Calculated properties

| crystal | symmetry | system | method | remark | result |
|---|---|---|---|---|---|
| CrP₂Se₈V | #5 | 2D form, 2L | hybrid DFT (HSE06) | - | maximum local spin moment 3.231 μ_B |
| HfZrTiN3 | Imm2 | (010) surface, 6.7 Å film | DFT (PBE) | doubtful: it includes the strain energy of another functional's geometry | surface energy 1.36 J/m^2 |